Simulation summary

r²SCAN+U and HSE06 run on LaZnFeSnO6 [Pc] (remark: signs depend on the cell's orientation) finished: piezoelectric constant d11 = -4.1 pC/N, piezoelectric constant d12 = 19.6 pC/N, piezoelectric constant d13 = -7.5 pC/N, piezoelectric constant d15 = -0.7 pC/N, piezoelectric constant d24 = 1.4 pC/N, piezoelectric constant d26 = 10.8 pC/N
r²SCAN+rVV10 run on příbramite (CuSbSe2), at 300 kelvin finished: median mean free path Λ of thermal energy carriers = 47 nm, median phonon group velocity (heat-carrying modes) = 1.7 km s⁻¹, median lifetime of the phonons responsible for heat conduction = 22 ps
r²SCAN and r²SCAN+rVV10 run on MgIn2Te4 [P-42m] finished: largest linear electro-optic coefficient = 6.02 pm/V, maximum electro-optic figure of merit n³r = 128 pm/V, maximum n³r/ε with ε along the applied field = 12.0 pm/V
r²SCAN+rVV10 run on RbIn3S5 [P2/m] finished: average second-order on-site IFC of Rb atoms = 22 N/m, average second-order on-site IFC of In atoms = 137 N/m, average second-order on-site IFC of S atoms = 111 N/m
r²SCAN with spin–orbit coupling run on Zn2SeS [P3m1], positive charge carriers (holes) finished: peak relaxation-time-normalized power factor at 300 K with S at least 100 μV K⁻¹ in absolute value = 4.1 ×10¹⁰ W/(m K² s)
HSE06 with spin–orbit coupling run on Ca3SnTe4 [P4/mmm] finished: intrinsic Seebeck coefficient at 600 K = 88 uV/K, intrinsic Seebeck coefficient at 900 K = 38 uV/K
r²SCAN+rVV10 run on InIrF6 [C2/m] finished: maximum phonon frequency = 690 1/cm, frequency of the uppermost LO branch as q → 0 = 679 1/cm, DOS-weighted average phonon frequency ωav = 291 1/cm, equivalent Debye temperature for the first phonon frequency moment = 559 K, largest gap in the vibrational density of states (VDOS) = 44 1/cm, zero-point energy = 54.2 meV atom⁻¹
r2SCAN run on Y2O3 [R-3c], at 300 kelvin finished: lattice thermal conductivity κL of an individual 100 nm crystallite along the a axis = 7.3 W/(m·K), κL along b in a single 100 nm grain = 7.3 W/(m·K), lattice thermal conductivity along the c axis within a single 100 nm grain = 6.5 W/(m·K)
r2SCAN run on Mg4IrPdSi2 [P-6m2] finished: (s11 + s12) at T = 0 K = 3.14 1/TPa, S13 at 0 K = -0.83 1/TPa, S33 at 0 K = 7.55 1/TPa
r²SCAN with spin–orbit coupling run on HfTe5 [Cmcm], electron transport (remark: The undoped crystal's own electrons and holes change the coefficient by 10 μV/K or more up to 10¹⁹ per cm³ at 300 K, up to 10²⁰ at 600 K and up to 10²⁰ at 900 K, and the second set's often at heavier doping and lower temperature too. Those values hang on the gap, and on giving electrons and holes the same relaxation time. r2SCAN can close a real gap. HSE06 gives these bands a gap of 0.06 eV) finished: Seebeck coefficient (1e+18 cm⁻³ doping, 900 K) = -61 uV/K, Seebeck coefficient (1e+19 cm⁻³ doping, 900 K) = -71 uV/K, Seebeck coefficient (1e+20 cm⁻³ doping, 900 K) = -150 uV/K, Seebeck coefficient (1e+21 cm⁻³ doping, 900 K) = -120 uV/K
r²SCAN+U run on MgIn2VO6 [P1], at 600 kelvin finished: frequency at 50% cumulative lattice thermal conductivity = 60 1/cm, frequency at 90% cumulative lattice thermal conductivity = 132 1/cm
r2SCAN run on BaSrAl4O8 [Imm2] finished: frequency of the most intense IR-active phonon = 787 1/cm, band strength A of the most intense IR absorption = 1153 km/mol, sum of IR intensities = 8435 km/mol, largest ωLO among the polar modes = 961 1/cm
r2SCAN run on Li4As2O7 [P-1] finished: largest ωLO among the polar modes = 956 1/cm
r2SCAN run on Cs2Sn(IO3)6 [R-3], at 300 K finished: median mean free path Λ of thermal energy carriers = 16 nm, median phonon group velocity (heat-carrying modes) = 1.8 km s⁻¹, median lifetime of the phonons responsible for heat conduction = 9.2 ps
r2SCAN run on Sr2BiVO6 [Cmc21] finished: Sr rms displacement from equilibrium along a, ⟨u_a²⟩^(1/2), at 298 K = 0.097 Å, u_rms(Sr) along b at 298 K = 0.113 Å, rms displacement of Sr along c at 298 K = 0.092 Å, Bi rms displacement from equilibrium along a, ⟨u_a²⟩^(1/2), at 298 K = 0.097 Å, u_rms(Bi) along b at 298 K = 0.087 Å, rms displacement of Bi along c at 298 K = 0.081 Å
r²SCAN+rVV10 and r²SCAN run on Cd2ZnTe3 [Cc] finished: electron–LO-phonon coupling constant αe = 0.279, polaron binding energy for electrons = 6.1 meV, effective mass of the electron polaron = 0.10 m_e, Fröhlich polaron coupling constant for holes = 0.638, polaron binding energy for holes = 14 meV, mean polar LO phonon energy = 22 meV
HSE06 run on Ba3MgTaNbO9 [P3m1] finished: electronic contribution to the dielectric constant = 4.16, refraction index = 2.04, birefringence Δn = 0.025, sub-bandgap reflectance = 0.117, electronic polarizability = 25.2 Å³ per formula unit
r2SCAN run on AgCu2SbSe4 [I-42m], at 300 K finished: phonon thermal conductivity (κph) = 1.2 W/(m·K), lattice thermal conductivity without isotope scattering = 1.2 W/(m·K), phonon thermal conductivity κph in grains of size 100 nm = 0.85 W/(m·K), thermal diffusivity α (lattice only) = 0.74 mm²/s, volumetric specific heat at constant volume = 1.65 MJ/(m³ K), heat-capacity-weighted anharmonic linewidth (% of frequency) = 6.8
r2SCAN run on Zr2Si [I4/mcm], at 300 kelvin finished: frequency at 50% cumulative lattice thermal conductivity = 92 1/cm, frequency at 90% cumulative lattice thermal conductivity = 128 1/cm
r2SCAN run on Nb5N6 [P63/mcm] finished: dω_max/dP = 3.7 cm-1/GPa, Grüneisen parameter of the highest-frequency mode = 1.60, minimum mode Grüneisen parameter for frequencies at or above 50 cm-1 = 0.92, bulk modulus (K) = 287 GPa
r²SCAN with spin–orbit coupling run on Pt5InAs [P4/mmm], electron transport (remark: The undoped crystal's own electrons and holes change the coefficient by 10 μV/K or more up to 10²¹ per cm³ at 300 K, up to 10²¹ at 600 K and up to 10²¹ at 900 K, and the second set's often at heavier doping and lower temperature too. Those values hang on the overlap, and on giving electrons and holes the same relaxation time. r2SCAN can close a real gap. HSE06 gives these bands no gap) finished: Seebeck coefficient (1e+18 cm⁻³ doping, 900 K) = -9 uV/K, Seebeck coefficient (1e+19 cm⁻³ doping, 900 K) = -9 uV/K, Seebeck coefficient (1e+20 cm⁻³ doping, 900 K) = -10 uV/K, Seebeck coefficient (1e+21 cm⁻³ doping, 900 K) = -23 uV/K
r²SCAN and r²SCAN+rVV10 run on Sn2SeS [Pmn21] finished: static dielectric constant = 29
r²SCAN+rVV10 run on CdIn2GeAs4 [I-42m] finished: average second-order on-site IFC of Cd atoms = 88 N/m, average second-order on-site IFC of In atoms = 133 N/m, average second-order on-site IFC of Ge atoms = 179 N/m, average second-order on-site IFC of As atoms = 155 N/m
r2SCAN run on SmBS3 [Pna21] finished: static dielectric constant = 14
r2SCAN run on ilmenite KSbO3 finished: frequency of the most intense IR-active phonon = 494 1/cm, band strength A of the most intense IR absorption = 921 km/mol, sum of IR intensities = 2515 km/mol, largest ωLO among the polar modes = 671 1/cm
r2SCAN run on damiaoite (PtIn2) finished: maximum phonon frequency = 167 1/cm, DOS-weighted average phonon frequency ωav = 110 1/cm, equivalent Debye temperature for the first phonon frequency moment = 211 K, largest gap in the vibrational density of states (VDOS) = 0 1/cm, zero-point energy = 20.5 meV atom⁻¹, isochoric specific heat capacity (298 K) = 0.172 J/(g K)
r²SCAN+rVV10 run on PuBi [Fm-3m] finished: calculated band gap Eg = 0.0 eV
r2SCAN run on EuAl3(BO3)4 [C2], at 300 kelvin finished: κL along a = 5.6 W/(m·K), κL,b = 5.1 W/(m·K), κ_lat (c axis) = 5.0 W/(m·K)
r²SCAN+U and HSE06 run on LaNiO2(O2) [P-1] finished: static dielectric constant = 15
r²SCAN+U run on YCrTeO6 [P-31c], at 600 kelvin finished: ω at 50% κph accumulation (100 nm grains) = 94 1/cm, ω at 90% κph accumulation (100 nm grains) = 267 1/cm
r2SCAN run on Sc2O2BrCl [Pmm2] finished: Fröhlich α for holes = 3.8, electron polaron coupling constant α = 3.8
r²SCAN+rVV10 run on Cs2NaYSb2 [Ibam], at 300 kelvin finished: lattice thermal conductivity κL of an individual 100 nm crystallite along the a axis = 0.86 W/(m·K), κL along b in a single 100 nm grain = 0.54 W/(m·K), lattice thermal conductivity along the c axis within a single 100 nm grain = 1.2 W/(m·K)